tetragonal Ra₄PbS₅ (I4, no. 79) by r2SCAN+rVV10 => E above hull 10 meV atom⁻¹, cohesive energy E_c 4.47 eV atom⁻¹, density ρ 6.20 g/cm3, formation enthalpy with spin-orbit coupling -1.933 eV atom⁻¹
monoclinic Sc₄Nb₂Ga₃C₃ (C2/c, no. 15) by r2SCAN => first-neighbor distance r(Nb–C) 2.13 Å, first-neighbor distance r(Sc–C) 2.31 Å, shortest Ga–Ga distance 2.70 Å
trigonal Tl₂Ni₃PtS₆ (P3̄m1, no. 164) by r2SCAN => formation energy -0.5 eV atom⁻¹
tetragonal Hg₂GeSe₄ (I4̄, no. 82) by r2SCAN+rVV10 => formation energy -0.3 eV atom⁻¹
Fr5AuO2Te (P4/mmm) by r2SCAN+SOC => spin splitting of the valence band 0.00 meV, valence-band spin-splitting constant 0.00 eV Å, energy separation of the spin-split conduction bands 0.00 meV, linear spin-splitting coefficient of the conduction band 0.00 eV Å
orthorhombic ordered CrSI₀.₅Cl₀.₅ (Pmm2, no. 25) by HSE06 => theoretical direct gap E_g^dir 1.43 eV, theoretical energy gap including spin-orbit interaction 1.29 eV
CaPd6Si4 (P-6m2) by r2SCAN => bulk resistivity times mean free path along the axis where the product is largest 24.1 ×10⁻¹⁶ Ω m²
orthorhombic Ba₃Au₃Ga₂ (Cmcm, no. 63) by r2SCAN => theoretical energy gap 0.0 eV
orthorhombic ordered Sr₀.₅Ca₀.₅TiO₃ (Cmcm, no. 63) by r2SCAN => modulus of the calcium nuclear quadrupole coupling e²Qq/h 3.06 MHz, highest pure quadrupole resonance frequency of calcium 0.634 MHz, main component V_zz of the EFG tensor at Ti -0.96 ×10²¹ V/m², η of the EFG at Ti 0.43, modulus of the titanium nuclear quadrupole coupling e²Qq/h 5.75 MHz, highest pure quadrupole resonance frequency of titanium 1.21 MHz
monoclinic Tl₃CrSn₂Te₆ (C2/m, no. 12) by r2SCAN+rVV10 => magnetic moment 0.0 μB/atom
Nb2CrMn3 (R-3m) by r2SCAN => modulus of rigidity 104 GPa, E-modulus 247 GPa, negative ratio of transverse to axial strain 0.19, density ρ 7.87 g/cm3, bulk modulus under hydrostatic loading 131 GPa, universal anisotropy index A^U 0.11
La3Ga4Cl (I4/mcm) by r2SCAN => unscreened Drude plasma frequency ħω_p 2.60 eV, lowest unscreened intraband plasma energy over electric-field directions 2.47 eV, lowest plasmon energy 8.46 eV, solar absorptance α_s (opaque) 48 %, T_lum (film thickness 10 nm) 23 %, width of the energy range where the principal components of Re ε differ in sign 0.00 eV